First-principles data

Within hybrid DFT (HSE06), the (101) surface plane of PtAu4 (space group I4/m) (t_film = 3.4 Å) is found to have a vacuum work function of 5.25 eV. ZrTiMo2C4 (space group C2/m) was studied in DFT (LDA) (remark: doubtful: it includes the strain energy of another functional's geometry), where its formation enthalpy equals -0.47 eV per atom. Within PET-OMat-S (machine-learned potential), the (010) surface of La3Au4Sn2 (space group C2/m) (9.4 Å film) is found to have a surface energy per unit area of 0.88 J m-2. Within HSE06+D3(BJ), the Bi(S) defect (site 2 of 2) in In2Ga2SSe3 (space group P1) (1/4 substitution) is found to have a calculated largest eigenvalue gap in the neighborhood of the Fermi level of 0.761 eV and a calculated energy gap between occupied and unoccupied states of 0.000 eV. Within AM05, the Zn(In) defect (site 1 of 5) in In7GaAs7Sb (space group Cm) (1/14 substitution) is found to have a calculated energy gap between occupied and unoccupied states of 0.000 eV. Within r²SCAN-L, the W(Ta) defect in TaNbCo3Cu (space group Amm2) (1/6 substitution) (remark: doubtful: it includes the strain energy of another functional's geometry) is found to have a substitution energy E_sub of 0.61 eV. A (11-20)-cut slab of LiZrSe2 (thickness ≈ 11 Å) was studied in DFT (PBEsol), where its unit-cell parameter a equals 6.370 angstrom, its b lattice parameter equals 6.613 angstrom, its avg. NN distance r_NN equals 2.590 angstrom and its thickness excluding van der Waals radii equals 9.602 angstrom. Within DFT (r2SCAN), the Au(Hg) defect (site 3 of 3) in Hg3Zn3SeTe5 (space group Pm) (1/6 substitution) is found to have a unit-cell parameter a of 6.263 angstrom, a b lattice parameter of 4.387 angstrom, a cell length c of 13.24 angstrom, a mean dopant-site bond length (CN = 4) of 2.717 angstrom and a relative change in volume per atom of -1.470 %. Sn5CdTe6 (space group C2/m) was studied in DFT (r2SCAN), where its formation enthalpy equals -0.28 eV per atom. FrNa2LiCu2P2 (space group C2/m) was studied in PET-MAD-S 1.6 (machine-learned potential) (remark: doubtful: the cell and its end members may not have kept one structure), where its mixing energy relative to FrNa2Cu3P2 and FrNa2Li3P2 in the R-3m structure equals -28.48 meV/atom. Within DFT (PBEsol), InAlGa2P3Sb (space group Pm) is found to have an aggregate compressional wave velocity V_P of 5.225 km s⁻¹, a transverse acoustic velocity v_T in polycrystalline form of 2.929 km s⁻¹ and an elastic Debye temperature θ_D of 339.0 K. The Pb(Si) defect in Pd4SiP (space group Fddd) (1/4 substitution) was studied in LAK, where its electronic density of states near the Fermi level (within about 0.4 eV) equals 0.478 states/eV per atom. Within DFT (r2SCAN), the Lu(Y) defect in MgY2Cu2 (space group P4/mbm) (doped with 25% lutetium) is found to have an electronic density of states near the Fermi level (within about 0.4 eV) of 0.807 states/eV per atom. MnFeAl4 (space group P4/mmm) was studied in DFT (PBEsol), where its unit-cell parameter a equals 2.991 angstrom, its cell length c equals 8.538 angstrom, its crystal density equals 4.755 g/cc, its avg. NN distance r_NN equals 2.486 angstrom and its shortest interatomic contact equals 2.477 angstrom. Within r²SCAN+rVV10, Ti4GaAlN2 (space group P-6m2) is found to have an electronic density of states near the Fermi level (within about 0.4 eV) of 0.419 states/eV per atom. Within revTPSS, CsCaN3O6 (space group R3) is found to have a calculated largest eigenvalue gap in the neighborhood of the Fermi level of 3.022 eV and a calculated energy gap between occupied and unoccupied states of 3.022 eV. Within hybrid DFT (HSE06), CaYPS (space group R3m) is found to have a bulk modulus of 70 GPa. Within DFT (PBEsol), the (010) surface plane of CsVSSe2 (space group P-1) (t_film = 13.1 Å) is found to have an electronic density of states near the Fermi level (within about 0.2 eV) of 0.425 states/eV per atom and a highest spin moment of any atom of 0.000 μB. Within hybrid DFT (HSE06), the (010) surface of SrSnS2 (space group P21/m) (8.3 Å film) is found to have a calculated bandgap of 1.86 eV. Within PET-OMat-S (machine-learned potential), the (111) surface of Ag3ZnIn8 (space group Pm-3m) (3.8 Å film) is found to have a surface energy per unit area of 0.39 J m-2. The C(O) defect (5-fold site) in YAlO3 (space group Pnma) (1/24 substitution) was studied in DFT (r2SCAN), where its calculated largest eigenvalue gap in the neighborhood of the Fermi level equals 2.844 eV and its calculated energy gap between occupied and unoccupied states equals 1.490 eV. The N(Ge) defect (next to 2 Ge and 2 Si) in Sn2SiGe3 (space group Pmm2) (1/12 substitution) was studied in DFT (PBEsol), where its electronic density of states near the Fermi level (within about 0.4 eV) equals 0.226 states/eV per atom. Within MVS, Sc3ZrO (space group Cm) is found to have an electronic density of states near the Fermi level (within about 0.4 eV) of 0.941 states/eV per atom. Within r²SCAN+D3(BJ)-ATM, the (10-10) surface plane of Cu2Al (space group P-3m1) (t_film = 3.6 Å) is found to have an electronic density of states near the Fermi level (within about 0.2 eV) of 0.540 states/eV per atom. The Mg(Na) defect in NaLiBa2H6 (space group P4/mmm) (1/4 substitution) was studied in DFT (LDA) (remark: doubtful), where its net spin magnetization integrated over the cell equals 0.242 μB and its highest spin moment of any atom equals 0.004 μB. Within DFT (r2SCAN), the (110) surface of Ti8N3O2 (space group C2/m) (15.1 Å film) is found to have an electronic density of states near the Fermi level (within about 0.2 eV) of 0.666 states/eV per atom. Within DFT (PBEsol), Hf4AuC2P (space group P-6m2) is found to have an electronic density of states near the Fermi level (within about 0.2 eV) of 0.413 states/eV per atom. NiAs-type AlP (space group P63/mmc) was studied in hybrid DFT (HSE06), where its calculated bandgap equals 0.00 eV. When AlP (F-43m) is measured, the band gap is 2.45 eV (300 K, indirect). The (010) surface plane of InGa2AlO6 (space group C2/c) (t_film = 9.0 Å) was studied in DFT (PBEsol), where its CBM depth below vacuum equals 5.38 eV. Zr4PtCu (space group P4/mmm) was studied in MACE-MPA-0 (machine-learned potential), where its bulk modulus equals 148 GPa. Within DD-RSH-CAM, the Ga(Bi) defect in rhombohedral BiAlO3 (1/8 substitution) is found to have a calculated largest eigenvalue gap in the neighborhood of the Fermi level of 4.598 eV and a calculated energy gap between occupied and unoccupied states of 4.598 eV. Within r²SCAN+D3(BJ), the Cd(Ag) defect in Ca2Pd2Ag (space group C2/m) (1/6 substitution) is found to have a substitution energy E_sub of -0.35 eV.